Computed values

Compound & Case & Method & N-H bond length in the transition state (breaking bond) [Å] & ν‡ (magnitude of the imaginary frequency, fixed slab) [cm-1] & net Bader charge of the adsorbate at the transition state [e] & ZPE(TS) − ZPE(reactant state) [eV] \\
\hline
the reaction N2H4* → NH2NH* + H* on Rh(211) precovered with 1.7 (EtCp) per nm² & 1.78 nm² cell & rev-vdW-DF2 & 1.58 & 917 & -0.06 & -0.25 \\